Calculated properties

Q: What does HSE06+D3 give for C8H18As2O4 (space group C2/m) (under an applied pressure of 4 GPa)?
A: The longest distance from As to its first shell of neighbours is 1.501 Å and the change in volume is -19.40 %.

Q: What does PBEsol+D3 give for GaAl3P3As (space group P3m1)?
A: The calculated smallest direct gap is 1.522 eV.

Q: What does PBEsol+SOC give for Hf4Fe3Ir (space group P4/mmm)?
A: The net magnetic moment is 0.10 μB/atom.

Task: estimate the SOGGA11 result for LiSrHfNbO6 (space group F-43m).
Answer: lowest optical phonon at the zone centre (negative if imaginary) -157.2 cm⁻¹, mean electronic relative permittivity 4.880, long-wavelength refractive index (mean over directions) 2.209 and birefringence (extraordinary less ordinary index) 0.000

Task: estimate the hybrid DFT (HSE06) result for ZnGa2SnO6 (zinc gallium tin oxide) (space group R3) (under uniaxial strain of +3% in the [11-20] direction, other dimensions fixed).
Answer: calculated smallest direct gap 3.517 eV, energy relative to the unstrained cell 9.437 meV/atom and uniaxial stress, positive in tension 9.734 GPa

Task: estimate the PET-MAD-S 1.6 (machine-learned potential) result for the Mg-Au-Ga compound Mg2Au2Ga (space group Immm) (+3% isotropic strain within the (010) plane).
Answer: energy relative to the unstrained cell 10.88 meV/atom and mean in-plane stress, positive in tension 3.086 GPa

Q: What does DFT (r2SCAN) give for MgCdZnHgTe4 (space group Pmm2) (+2% uniaxial strain along [010], other dimensions held)?
A: The mean electron effective mass is 0.09 m_e.

Q: What does HSEsol give for ordered Al1.5Ga2.5C3 (space group Pm)?
A: The calculated smallest direct gap is 1.889 eV.

Q: What does DFT (r2SCAN) give for ordered Hf0.5Zr0.5O2 (space group P-4m2) (+2.4% (001) biaxial strain, out-of-plane dimension fixed)?
A: The energy relative to the unstrained cell is 22.72 meV/atom and the mean in-plane stress, positive in tension is 13.63 GPa.

Q: What does HSE06+D3 give for C6H10Cl4N4Sn (space group P-1) (under an applied pressure of 4 GPa)?
A: The calculated band gap is 2.19 eV.

Task: estimate the PET-OMat-S (machine-learned potential) result for HgZn5Se2Te4 (space group P3m1).
Answer: volume 28.7 Å³/atom

Q: What does DFT (PBEsol) give for the Sc-Mn-Pd compound Sc3Mn2Pd (space group P4/mmm)?
A: The net magnetic moment is 0.57 μB/atom.

Task: estimate the DFT (PBEsol) result for RbZrBr3 (rubidium zirconium bromide) (space group P63/mmc) (cell parameters taken from RbTiBr3).
Answer: density of states within about 0.2 eV of the Fermi level 0.563 states/eV per atom

Task: estimate the PBEsol+DMFT result for Y3TiO (yttrium titanium oxide) (space group Pm-3m) (cell parameters taken from Y3ZrO).
Answer: largest lasting moment of a d shell in the paramagnet 1.048 μB, largest instantaneous moment of a d shell 1.894 μB and mass enhancement of the quasiparticles 1.512

Q: What does vdW-DF give for MgTaRu2 (space group P4/mmm)?
A: The density of states within about 0.2 eV of the Fermi level is 0.570 states/eV per atom and the mean Fermi velocity is 4.598 10⁵ m/s.

Q: What does PBEsol0 give for C3H3IO2 (space group Cmce) (under an applied pressure of 0.5 GPa)?
A: The calculated smallest direct gap is 4.298 eV.

Q: What does MS1 give for Gd2CN2O2 (space group P-3m1) (-0.75% biaxial strain in the (0001) plane)?
A: The hole mass (harmonic mean over directions) is 3.420 m_e and the largest spin moment on one atom is 6.821 μB.

Task: estimate the DFT (PBEsol) result for Rh2CoPb (space group I4/mmm).
Answer: net magnetic moment 0.55 μB/atom

Task: estimate the Stillinger-Weber (force field) result for ordered ZnSe0.2Te0.8 (space group Cm) (uniaxially strained by +2% along [001]).
Answer: energy relative to the unstrained cell 2.563 meV/atom and uniaxial stress, positive in tension 1.522 GPa

Task: estimate the PET-OMat-S (machine-learned potential) result for the Zr-V-Cu-Ga compound ZrVCu2Ga4 (space group P4mm).
Answer: elastic constant C44 64.25 GPa, Poisson's ratio (Hill average) 0.272, longitudinal speed of sound in a polycrystal 4.806 km/s, transverse speed of sound in a polycrystal 2.690 km/s and elastic Debye temperature 356.7 K

Q: What does PBEsol+D3(BJ) give for ordered In0.25Al0.75Sb0.75As0.25 (space group P3m1) (+2% (11-20) biaxial strain, out-of-plane dimension fixed)?
A: The calculated band gap is 0.00 eV.

Task: estimate the DFT (PBEsol) result for Pt3Si (platinum silicide) (space group C2/m) (-1% isotropic strain within the (100) plane).
Answer: density of states within about 0.2 eV of the Fermi level 0.216 states/eV per atom, energy relative to the unstrained cell 3.058 meV/atom and mean in-plane stress, positive in tension -3.357 GPa

Q: What does PBEsol+DMFT give for Mg2Co2Si (magnesium cobalt silicide) (space group P4/mbm)?
A: The largest lasting moment of a d shell in the paramagnet is 0.164 μB, the largest instantaneous moment of a d shell is 1.314 μB and the mass enhancement of the quasiparticles is 1.342.

Task: estimate the DFT (r2SCAN) result for LuHfZr2N4 (lutetium hafnium zirconium nitride) (space group P2/m).
Answer: bulk modulus 248 GPa

Q: What does DFT (r2SCAN) give for Nb2CN (space group P-3m1) (+1.5% (10-10) biaxial strain, out-of-plane dimension fixed)?
A: The density of states within about 0.4 eV of the Fermi level is 0.388 states/eV per atom, the energy relative to the unstrained cell is 11.03 meV/atom and the mean in-plane stress, positive in tension is 10.70 GPa.

Task: estimate the DFT (r2SCAN) result for K3NiO2 (potassium nickel oxide) (space group P42/mnm) (-1% isotropic strain within the (110) plane).
Answer: net magnetic moment 0.17 μB/atom

Task: estimate the DFT-LDA result for the Nb-Co-Pt compound Nb6CoPt (space group Pm-3) (remark: doubtful: it includes the strain energy of another functional's geometry).
Answer: formation energy -0.21 eV/atom

Q: What does HSE12s give for Cd2Be3O5 (cadmium beryllium oxide) (space group I-4m2)?
A: The calculated band gap is 3.09 eV.

Task: estimate the DFT (r2SCAN) result for ordered Zr0.5Ti0.5Co (space group P4/mmm) (ordered P4/mmm structure with 33% unlike-atom pairs) (remark: doubtful: the cells may be in different spin or electronic states, so their differences needn't come from the stated change).
Answer: density of states within about 0.4 eV of the Fermi level 0.933 states/eV per atom and energy relative to the Fm-3m order 123.5 meV/atom

Q: What does PET-OMat-S (machine-learned potential) give for Co2AgSb4 (cobalt silver antimonide) (space group R-3m)?
A: The shear modulus (Hill average) is 28.13 GPa, the Young's modulus (Hill average) is 76.09 GPa, the elastic constant C11 is 124.2 GPa, the elastic constant C12 is 68.82 GPa, the elastic constant C13 is 67.37 GPa and the elastic constant C33 is 118.2 GPa.

Task: estimate the DFT-LDA result for the Ti-Ta-Fe-Co compound TiTaFeCo (space group F-43m).
Answer: formation energy -0.32 eV/atom

Q: What does DFT-LDA give for the Y-Ni compound Y2Ni3 (space group Cmce)?
A: The density of states within about 0.2 eV of the Fermi level is 0.732 states/eV per atom.